Compound	System	Method	Remark	net growth per cycle (GPC) of Ir at 200 °C [atoms/nm²]
thermal ALD of Ir on Ir(111) from IrCl3, then AlH3(N(CH3)3)	doses: 10 Pa for 2 s then 100 Pa for 10 s, with 5 s purges	a mean-field microkinetic model on optB88-vdW//rev-vdW-DF2 (worse than guessing on published processes)	this model missed its lab check; some by-products' volatility is assumed; growth, with solid C favoured; the co-reactant alone keeps depositing its own metal; the outcome rests on a by-product's vapour pressure, which is very unsure; the cycles swing, perhaps falsely, and their mean is taken	4.1